Simulation summary

RuRhPt2 in R3m by r2SCAN → volume-normalized absorption cross section of a small nanosphere in water (400–700 nm) 7.5 μm²/μm³, volume-normalized absorption cross section of a small nanosphere in water (700–1350 nm) 1.4 μm²/μm³
Ba3Mg2Ag4 in C2/m by r2SCAN → volume-normalized absorption cross section of a small nanosphere in water (400–700 nm) 41 μm²/μm³, volume-normalized absorption cross section of a small nanosphere in water (700–1350 nm) 5.6 μm²/μm³
CaAg4Al4 in I4/m by r2SCAN → volume-normalized absorption cross section of a small nanosphere in water (400–700 nm) 13 μm²/μm³, volume-normalized absorption cross section of a small nanosphere in water (700–1350 nm) 3.6 μm²/μm³
LaRh6P4 in P-6m2 by r2SCAN → volume-normalized absorption cross section of a small nanosphere in water (400–700 nm) 11 μm²/μm³, volume-normalized absorption cross section of a small nanosphere in water (700–1350 nm) 4.7 μm²/μm³
Hf2ZrCu4Si4 in Immm by r2SCAN → volume-normalized absorption cross section of a small nanosphere in water (400–700 nm) 10 μm²/μm³, volume-normalized absorption cross section of a small nanosphere in water (700–1350 nm) 5.4 μm²/μm³
HfTiIrPd in F-43m by r2SCAN → volume-normalized absorption cross section of a small nanosphere in water (400–700 nm) 20 μm²/μm³, volume-normalized absorption cross section of a small nanosphere in water (700–1350 nm) 5.5 μm²/μm³
LaPdPtAl in P-6m2 by r2SCAN → volume-normalized absorption cross section of a small nanosphere in water (400–700 nm) 21 μm²/μm³, volume-normalized absorption cross section of a small nanosphere in water (700–1350 nm) 6.2 μm²/μm³
Mo4Al3 in I4/mmm by r2SCAN → volume-normalized absorption cross section of a small nanosphere in water (400–700 nm) 6.7 μm²/μm³, volume-normalized absorption cross section of a small nanosphere in water (700–1350 nm) 3.8 μm²/μm³
SrPd6Si6 in Ibam by r2SCAN → volume-normalized absorption cross section of a small nanosphere in water (400–700 nm) 16 μm²/μm³, volume-normalized absorption cross section of a small nanosphere in water (700–1350 nm) 5.0 μm²/μm³
Ca2ZnSi3 in Fmmm by r2SCAN → volume-normalized absorption cross section of a small nanosphere in water (400–700 nm) 11 μm²/μm³, volume-normalized absorption cross section of a small nanosphere in water (700–1350 nm) 11 μm²/μm³
Ba2Ga3Bi2 in C2/m by r²SCAN+rVV10 → volume-normalized absorption cross section of a small nanosphere in water (400–700 nm) 13 μm²/μm³, volume-normalized absorption cross section of a small nanosphere in water (700–1350 nm) 4.7 μm²/μm³
MgPd3Al6 in P2_1/m by r2SCAN → volume-normalized absorption cross section of a small nanosphere in water (400–700 nm) 14 μm²/μm³, volume-normalized absorption cross section of a small nanosphere in water (700–1350 nm) 5.2 μm²/μm³
Zr12PdZn3 in P4/mmm by r2SCAN → volume-normalized absorption cross section of a small nanosphere in water (400–700 nm) 17 μm²/μm³, volume-normalized absorption cross section of a small nanosphere in water (700–1350 nm) 3.7 μm²/μm³
Pd5AuP in P4/mmm by r2SCAN → volume-normalized absorption cross section of a small nanosphere in water (400–700 nm) 17 μm²/μm³, volume-normalized absorption cross section of a small nanosphere in water (700–1350 nm) 4.9 μm²/μm³
TiVC2 in P63/mmc by r2SCAN → volume-normalized absorption cross section of a small nanosphere in water (400–700 nm) 13 μm²/μm³, volume-normalized absorption cross section of a small nanosphere in water (700–1350 nm) 2.7 μm²/μm³
Pd3CuZn12 in P4/mmm by r2SCAN → volume-normalized absorption cross section of a small nanosphere in water (400–700 nm) 20 μm²/μm³, volume-normalized absorption cross section of a small nanosphere in water (700–1350 nm) 2.2 μm²/μm³
Ni2Ta9S6 in P-62m by r2SCAN → volume-normalized absorption cross section of a small nanosphere in water (400–700 nm) 14 μm²/μm³, volume-normalized absorption cross section of a small nanosphere in water (700–1350 nm) 4.3 μm²/μm³
YPt2Ge3 in C2/m by r2SCAN → volume-normalized absorption cross section of a small nanosphere in water (400–700 nm) 13 μm²/μm³, volume-normalized absorption cross section of a small nanosphere in water (700–1350 nm) 4.5 μm²/μm³
Zr2Se in C2/m by r2SCAN → volume-normalized absorption cross section of a small nanosphere in water (400–700 nm) 19 μm²/μm³, volume-normalized absorption cross section of a small nanosphere in water (700–1350 nm) 6.3 μm²/μm³
CaPd2As2 in P4/nmm by r2SCAN → volume-normalized absorption cross section of a small nanosphere in water (400–700 nm) 31 μm²/μm³, volume-normalized absorption cross section of a small nanosphere in water (700–1350 nm) 4.8 μm²/μm³
Mn2PaO6 in I4/mmm by r²SCAN+U → volume-normalized absorption cross section of a small nanosphere in water (400–700 nm) 9.3 μm²/μm³, volume-normalized absorption cross section of a small nanosphere in water (700–1350 nm) 16 μm²/μm³
Cu3RuS4 in I-42m by r2SCAN → volume-normalized absorption cross section of a small nanosphere in water (400–700 nm) 37 μm²/μm³, volume-normalized absorption cross section of a small nanosphere in water (700–1350 nm) 4.7 μm²/μm³
ScNi3Ge2 in P6_3/mmc by r2SCAN → volume-normalized absorption cross section of a small nanosphere in water (400–700 nm) 21 μm²/μm³, volume-normalized absorption cross section of a small nanosphere in water (700–1350 nm) 5.8 μm²/μm³
Y3Ni2Ge3 in Cmcm by r2SCAN → volume-normalized absorption cross section of a small nanosphere in water (400–700 nm) 15 μm²/μm³, volume-normalized absorption cross section of a small nanosphere in water (700–1350 nm) 6.0 μm²/μm³